When the aqueous conversion of [MoO2(PO4)(OH)(H2O)]²⁻ (distorted octahedral, singlet, ligand bound by 2 phosphoryl O) to [MoO3(HPO4)(H2O)]²⁻ (octahedral, singlet, ligand bound by 2 phosphoryl O, protonated at phosphoryl O) (balanced by liquid water; ligand, in any protonation state: phosphate) is calculated with PBE0-D3(BJ)/SMD//B3LYP-D4 with no outer waters (remark: not checked against measurements), the standard Gibbs free energy change at 25 °C is 3.7 kJ/mol.
When the aqueous conversion of [Nb(C6H6O7)(OH)3] (octahedral, singlet, ligand bound by 1 alcohol O and 2 carboxyl O, protonated at carboxyl O ×2) to [Nb(C6H6O7)(OH)3(H2O)] (octahedral, singlet, ligand bound by 1 alcohol O and 1 carboxyl O, protonated at carboxyl O ×2) (balanced by liquid water; ligand, in any protonation state: citrate) is calculated with ωB97M-V/SMD//B3LYP-D4 with 12 explicit outer waters and a learned potential's vibrations (remark: not checked against measurements; unsure by about 10 kJ/mol), the standard Gibbs free energy change at 25 °C is 9.0 kJ/mol.
When the aqueous conversion of [InF3(H2O)4] (pentagonal bipyramidal, singlet) to [InF3(H2O)2] (trigonal bipyramidal, singlet) (balanced by liquid water) is calculated with LC-ωPBE-D3(BJ)/SMD//B3LYP-D4 with no outer waters (remark: not checked against measurements), the standard Gibbs free energy change at 25 °C is -12.0 kJ/mol.
We ran ωB97M-V/SMD//B3LYP-D4 with no outer waters on the aqueous conversion of [Fe(CN)5(H2O)]³⁻ (octahedral, singlet, ligand bound by 5 C) to [Fe(CN)5]³⁻ (trigonal bipyramidal, quintet, ligand bound by 5 C) (balanced by liquid water; ligand, in any protonation state: cyanide) (remark: not checked against measurements; a species may have a lower form) and found that its standard Gibbs free energy change at 25 °C is 44.2 kJ/mol.
When the aqueous conversion of [RuF2(OH)3(H2O)]²⁻ (octahedral, doublet) to [RuF2(OH)3]²⁻ (square pyramidal, quartet) (balanced by liquid water) is calculated with r2SCAN-D4/SMD//B3LYP-D4 with no outer waters (remark: not checked against measurements), the standard Gibbs free energy change at 25 °C is 23.5 kJ/mol.
When the aqueous conversion of [Ti(OH)3(H2O)3]⁺ (distorted octahedral, singlet) to [Ti(OH)3(H2O)2]⁺ (trigonal bipyramidal, singlet) (balanced by liquid water) is calculated with ωB97M-V/SMD//B3LYP-D4 with no outer waters (remark: not checked against measurements), the standard Gibbs free energy change at 25 °C is 16.8 kJ/mol.
When the aqueous conversion of [NbO(O2)(OH)(H2O)3] (pentagonal bipyramidal, singlet, ligand bound by 2 O) to [Nb(O2)(OH)3(H2O)2] (pentagonal bipyramidal, singlet, ligand bound by 2 O) (balanced by liquid water; ligand, in any protonation state: peroxide) is calculated with ωB97M-V/SMD//B3LYP-D4 with 12 explicit outer waters and a learned potential's vibrations (remark: not checked against measurements; unsure by about 10 kJ/mol), the standard Gibbs free energy change at 25 °C is 8.0 kJ/mol.
We ran ωB97M-V/SMD//B3LYP-D4 with no outer waters on the aqueous conversion of [Au(C3H3O4)(OH)(H2O)2]⁺ (square planar, singlet, ligand bound by 1 carboxyl O, protonated at carboxyl O) to [Au(C3H2O4)(H2O)2]⁺ (square planar, singlet, ligand bound by 2 carboxyl O) (balanced by liquid water; ligand, in any protonation state: malonate) (remark: not checked against measurements) and found that its standard Gibbs free energy change at 25 °C is 1.7 kJ/mol.
We ran PBE0-D3(BJ)/SMD//B3LYP-D4 with no outer waters on the aqueous conversion of [Ga(C6H4O2)(H2O)4]⁺ (octahedral, singlet, ligand bound by 2 phenolic O) to [Ga(C6H5O2)(OH)(H2O)4]⁺ (octahedral, singlet, ligand bound by 1 phenolic O, protonated at phenolic O) (balanced by liquid water; ligand, in any protonation state: catecholate) (remark: not checked against measurements) and found that its standard Gibbs free energy change at 25 °C is 32.5 kJ/mol.
When the aqueous conversion of [Fe(C2H6O7P2)(OH)(H2O)3] (octahedral, sextet, ligand bound by 2 phosphoryl O, protonated at alcohol O and phosphoryl O ×2) to [Fe(C2H6O7P2)(OH)(H2O)2] (octahedral, sextet, ligand bound by 1 alcohol OH and 2 phosphoryl O, protonated at coordinated alcohol O and phosphoryl O ×2) (balanced by liquid water; ligand, in any protonation state: 1-hydroxyethane-1,1-diphosphonate) is calculated with PBE0-D3(BJ)/SMD//B3LYP-D4 with no outer waters (remark: not checked against measurements), the standard Gibbs free energy change at 25 °C is 1.5 kJ/mol.
When the aqueous conversion of [In(C4H5NO4)(H2O)3]⁺ (octahedral, singlet, ligand bound by 1 amine N and 2 carboxyl O) to [In(C4H6NO4)(OH)(H2O)4]⁺ (octahedral, singlet, ligand bound by 1 carboxyl O, protonated at amine N) (balanced by liquid water; ligand, in any protonation state: L-aspartate) is calculated with ωB97M-V/SMD//B3LYP-D4 with no outer waters (remark: not checked against measurements), the standard Gibbs free energy change at 25 °C is 10.8 kJ/mol.
We ran ωB97M-V/SMD//B3LYP-D4 with 12 explicit outer waters and a learned potential's vibrations on the aqueous conversion of [Cu(C4H4NO2)(H2O)4]⁺ (square pyramidal, doublet, ligand bound by 1 amide N) to [Cu(C4H4NO2)(H2O)5]⁺ (octahedral, doublet, ligand bound by 1 amide N) (balanced by liquid water; ligand, in any protonation state: succinimidate) (remark: not checked against measurements; unsure by about 10 kJ/mol) and found that its standard Gibbs free energy change at 25 °C is 4.0 kJ/mol.
When the aqueous conversion of [TaO(OH)4(H2O)]⁻ (distorted octahedral, singlet) to [TaO(OH)4]⁻ (trigonal bipyramidal, singlet) (balanced by liquid water) is calculated with PBE0-D3(BJ)/SMD//B3LYP-D4 with no outer waters (remark: not checked against measurements), the standard Gibbs free energy change at 25 °C is -6.9 kJ/mol.
When the aqueous conversion of [Ce(NH3)(OH)(H2O)6]²⁺ (distorted square antiprismatic, doublet) to [Ce(NH3)(OH)(H2O)5]²⁺ (pentagonal bipyramidal, doublet) (balanced by liquid water) is calculated with PBE0-D3(BJ)/SMD//B3LYP-D4 with no outer waters (remark: not checked against measurements), the standard Gibbs free energy change at 25 °C is -1.3 kJ/mol.
When the aqueous conversion of [MoO3F2(H2O)]²⁻ (distorted octahedral, singlet) to [MoO3F2]²⁻ (trigonal bipyramidal, singlet) (balanced by liquid water) is calculated with PBE0-D3(BJ)/SMD//B3LYP-D4 with no outer waters (remark: not checked against measurements), the standard Gibbs free energy change at 25 °C is -16.6 kJ/mol.
When the aqueous conversion of [Zr(C10H12N2O8)(H2O)2] (dodecahedral, singlet, ligand bound by 2 amine N and 4 carboxyl O) to [Zr(C10H12N2O8)(H2O)] (pentagonal bipyramidal, singlet, ligand bound by 2 amine N and 4 carboxyl O) (balanced by liquid water; ligand, in any protonation state: ethylenediaminetetraacetate) is calculated with LC-ωPBE-D3(BJ)/SMD//B3LYP-D4 with no outer waters (remark: not checked against measurements), the standard Gibbs free energy change at 25 °C is 10.7 kJ/mol.
When the aqueous conversion of [Sr(C2O4)(H2O)6] (square antiprismatic, singlet, ligand bound by 2 carboxyl O) to [Sr(C2O4)(H2O)7] (square antiprismatic, singlet, ligand bound by 1 carboxyl O) (balanced by liquid water; ligand, in any protonation state: oxalate) is calculated with ωB97M-V/SMD//B3LYP-D4 with no outer waters (remark: not checked against measurements), the standard Gibbs free energy change at 25 °C is 16.0 kJ/mol.
When the aqueous conversion of [TaO(C2H4NO2)(OH)3]⁻ (distorted octahedral, singlet, ligand bound by 1 amine N and 1 carboxyl O) to [Ta(C2H4NO2)(OH)5]⁻ (pentagonal bipyramidal, singlet, ligand bound by 1 amine N and 1 carboxyl O) (balanced by liquid water; ligand, in any protonation state: glycinate) is calculated with ωB97M-V/SMD//B3LYP-D4 with no outer waters (remark: not checked against measurements), the standard Gibbs free energy change at 25 °C is 20.1 kJ/mol.
We ran ωB97M-V/SMD//B3LYP-D4 with no outer waters on the aqueous conversion of [In(C3H4N2)(OH)(H2O)4]²⁺ (octahedral, singlet, ligand bound by 1 ring N, protonated at ring N) to [In(C3H4N2)(OH)(H2O)5]²⁺ (pentagonal bipyramidal, singlet, ligand bound by 1 ring N, protonated at ring N) (balanced by liquid water; ligand, in any protonation state: imidazole) (remark: not checked against measurements) and found that its standard Gibbs free energy change at 25 °C is 14.3 kJ/mol.
We ran PBE0-D3(BJ)/SMD//B3LYP-D4 with no outer waters on the aqueous conversion of [WO2Cl(OH)3]²⁻ (distorted octahedral, singlet) to [WO3Cl(OH)]²⁻ (trigonal bipyramidal, singlet) (balanced by liquid water) (remark: not checked against measurements) and found that its standard Gibbs free energy change at 25 °C is 5.0 kJ/mol.
We ran ωB97M-V/SMD//B3LYP-D4 with no outer waters on the aqueous conversion of [Sr(C2H3O2)(H2O)8]⁺ (capped square antiprismatic, singlet, ligand bound by 1 carboxyl O) to [Sr(C2H3O2)(H2O)7]⁺ (dodecahedral, singlet, ligand bound by 1 carboxyl O) (balanced by liquid water; ligand, in any protonation state: acetate) (remark: not checked against measurements) and found that its standard Gibbs free energy change at 25 °C is -4.8 kJ/mol.
When the aqueous conversion of [WO(O2)2(H2O)2] (distorted pentagonal bipyramidal, singlet, ligand bound by 4 O) to [WO(HO2)(O2)(OH)(H2O)2] (pentagonal bipyramidal, singlet, ligand bound by 3 O, protonated at O) (balanced by liquid water; ligand, in any protonation state: peroxide) is calculated with ωB97M-V/SMD//B3LYP-D4 with no outer waters (remark: not checked against measurements), the standard Gibbs free energy change at 25 °C is 25.7 kJ/mol.
When the aqueous conversion of [Co(C4H5O6)(H2O)4]⁺ (octahedral, quartet, ligand bound by 1 alcohol OH and 1 carboxyl O, protonated at alcohol O, carboxyl O and coordinated alcohol O) to [Co(C4H5O6)(H2O)3]⁺ (octahedral, quartet, ligand bound by 2 alcohol OH and 1 carboxyl O, protonated at carboxyl O and coordinated alcohol O ×2) (balanced by liquid water; ligand, in any protonation state: L-tartrate) is calculated with r2SCAN-D4/SMD//B3LYP-D4 with no outer waters (remark: not checked against measurements), the standard Gibbs free energy change at 25 °C is 12.7 kJ/mol.
We ran ωB97M-V/SMD//B3LYP-D4 with no outer waters on the aqueous conversion of [Cu(C4H3O6)(H2O)3]⁻ (square pyramidal, doublet, ligand bound by 1 alcohol O and 1 carboxyl O, protonated at alcohol O) to [Cu(C4H3O6)(H2O)2]⁻ (square planar, doublet, ligand bound by 1 alcohol O and 1 carboxyl O, protonated at alcohol O) (balanced by liquid water; ligand, in any protonation state: L-tartrate) (remark: not checked against measurements) and found that its standard Gibbs free energy change at 25 °C is -1.5 kJ/mol.
When the aqueous conversion of [Hf(SO4)(OH)2(H2O)3] (distorted octahedral, singlet, ligand bound by 1 sulfuryl O) to [Hf(SO4)(OH)2(H2O)2] (octahedral, singlet, ligand bound by 2 sulfuryl O) (balanced by liquid water; ligand, in any protonation state: sulfate) is calculated with PBE0-D3(BJ)/SMD//B3LYP-D4 with no outer waters (remark: not checked against measurements), the standard Gibbs free energy change at 25 °C is 7.6 kJ/mol.
We ran ωB97M-V/SMD//B3LYP-D4 with 12 explicit outer waters and a learned potential's vibrations on the aqueous conversion of [NbO2(OH)3]²⁻ (trigonal bipyramidal, singlet) to [NbO(OH)5]²⁻ (octahedral, singlet) (balanced by liquid water) (remark: not checked against measurements; unsure by about 10 kJ/mol) and found that its standard Gibbs free energy change at 25 °C is 22.0 kJ/mol.
When the aqueous conversion of [WO2(OH)2(H2O)2] (distorted octahedral, singlet) to [WO2(OH)2] (tetrahedral, singlet) (balanced by liquid water) is calculated with ωB97M-V/SMD//B3LYP-D4 with no outer waters (remark: not checked against measurements), the standard Gibbs free energy change at 25 °C is 2.8 kJ/mol.
When the aqueous conversion of [Ru(C2H5O7P2)(OH)(H2O)3]⁻ (octahedral, doublet, ligand bound by 2 phosphoryl O, protonated at alcohol O and phosphoryl O) to [Ru(C2H4O7P2)(H2O)4]⁻ (octahedral, doublet, ligand bound by 2 phosphoryl O, protonated at alcohol O) (balanced by liquid water; ligand, in any protonation state: 1-hydroxyethane-1,1-diphosphonate) is calculated with LC-ωPBE-D3(BJ)/SMD//B3LYP-D4 with no outer waters (remark: not checked against measurements), the standard Gibbs free energy change at 25 °C is 10.0 kJ/mol.
We ran r2SCAN-D4/SMD//B3LYP-D4 with no outer waters on the aqueous conversion of [Ti(C4H3O6)(OH)3(H2O)]²⁻ (distorted octahedral, singlet, ligand bound by 1 alcohol O and 1 carboxyl O, protonated at alcohol O) to [Ti(C4H3O6)(OH)3]²⁻ (octahedral, singlet, ligand bound by 1 alcohol O and 2 carboxyl O, protonated at alcohol O) (balanced by liquid water; ligand, in any protonation state: L-tartrate) (remark: not checked against measurements) and found that its standard Gibbs free energy change at 25 °C is -10.8 kJ/mol.
We ran LC-ωPBE-D3(BJ)/SMD//B3LYP-D4 with no outer waters on the aqueous conversion of [Ce(C6H4O2)(H2O)7]⁺ (tricapped trigonal prismatic, doublet, ligand bound by 2 phenolic O) to [Ce(C6H4O2)(H2O)7]⁺ (dodecahedral, doublet, ligand bound by 1 phenolic O) (ligand, in any protonation state: catecholate) (remark: not checked against measurements) and found that its standard Gibbs free energy change at 25 °C is 15.6 kJ/mol.
We ran ωB97M-V/SMD//B3LYP-D4 with 12 explicit outer waters and a learned potential's vibrations on the aqueous conversion of [TaO(H3SiO4)(OH)3(H2O)]⁻ (octahedral, singlet, ligand bound by 1 O, protonated at O ×3) to [Ta(H3SiO4)(OH)5]⁻ (octahedral, singlet, ligand bound by 1 O, protonated at O ×3) (balanced by liquid water; ligand, in any protonation state: silicate) (remark: not checked against measurements; unsure by about 10 kJ/mol) and found that its standard Gibbs free energy change at 25 °C is 1.0 kJ/mol.
When the aqueous conversion of [Ni(CHO2)(H2O)5]⁺ (octahedral, triplet, ligand bound by 1 carboxyl O) to [Ni(CHO2)(H2O)4]⁺ (octahedral, triplet, ligand bound by 2 carboxyl O) (balanced by liquid water; ligand, in any protonation state: formate) is calculated with r2SCAN-D4/SMD//B3LYP-D4 with no outer waters (remark: not checked against measurements), the standard Gibbs free energy change at 25 °C is 14.4 kJ/mol.